Formula & Space group & Case & lab value & Theory & Remark & Electron affinity χ [eV] \\
\hline
corundum-type In₂O₃ & R3̄c & (0001) facet, slab thickness = 9.7 Å & In2O3 (Ia-3): electron affinity = 4.5 eV & WC & - & 5.59 \\
AsMnO₈Y₂ & I4̄m2 & (100) facet, slab thickness = 3.5 Å & - & hybrid DFT (HSE06) & - & 4.16 \\
Rb2TeBr6 & I4/m & (101) surface, 18.6 Å film & - & rSCAN & - & 3.84 \\
thortveitite-type Sc2Ge2O7 & C2/m & (110) surface, 10.3 Å film & - & DFT (r2SCAN) & - & 2.86 \\
BiMgRb & P4/nmm & (100) facet, slab thickness = 9.9 Å & - & HISS & - & 2.52 \\
AlAsB₂P₂ & C2 & (100) facet, slab thickness = 5.1 Å & - & HSE12s+SOC & - & 4.74 \\
KRhSe₂ & P3̄m1 & (101̄0) facet, slab thickness = 9.9 Å & - & DFT (r2SCAN) & - & 3.72 \\
As₄BGa₂In & R3m & (112̄0) facet, slab thickness = 9.8 Å & - & r²SCAN+D3(BJ) & - & 4.14 \\
ordered In₀.₅Ga₀.₅P & P3m1 & (112̄0) facet, slab thickness = 6.0 Å & - & DFT (r2SCAN) & - & 4.38 \\
InSbSe₂ & R3̄m & (101̄0) facet, slab thickness = 7.2 Å & - & TASK & - & 3.73 \\
Cl₅Fr₂MoO & I4mm & (100) facet, slab thickness = 10.9 Å & - & BEEF-vdW & - & 4.92 \\
Li2S & Pnma & (010) surface, 3.8 Å film & - & hybrid DFT (HSE06) & - & 1.43 \\
HfZrSn2S8 & I-4m2 & (100) surface, 4.2 Å film & - & r²SCAN+D3(BJ)-ATM & - & 4.31 \\
FeSO4 & Pmn21 & (100) surface, 5.9 Å film & - & HISS & not the ground state & 2.56 \\
Ag2CdP2S6 & C2/c & sheet, 2 layers & - & HLE17 & - & 5.01 \\
trigonal Cl₆InNa₃ & P3̄1c & (0001) facet, slab thickness = 6.2 Å & - & hybrid DFT (HSE06) & - & 2.34 \\
SrPb2O2Cl2 & C2/m & sheet, 3 layers & - & DFT (LDA) & - & 3.72 \\
AuI₆Tl & C2/m & (100) facet, slab thickness = 21.6 Å & - & DFT (r2SCAN) & - & 5.03 \\
Ag₂Cr₂S₆Sn & C2/m & (010) facet, slab thickness = 10.7 Å & - & hybrid DFT (HSE06) & - & 4.29 \\
CdP₂Si & I4̄2d & (110) facet, slab thickness = 18.0 Å & - & r²SCAN+D4 & - & 4.32 \\
CdO₄Se & Pmn2₁ & (100) facet, slab thickness = 9.9 Å & - & HSE06@PBE & - & 5.21 \\
BCaN₃Sr₂ & P4/mmm & (110) facet, slab thickness = 7.8 Å & - & rev-vdW-DF2 & - & 1.93 \\
ClHgTe & - & two-dimensional crystal & - & SG4 & - & 3.90 \\
Ba5SSe4 & Immm & (100) surface, 9.2 Å film & - & GAM & - & 1.95 \\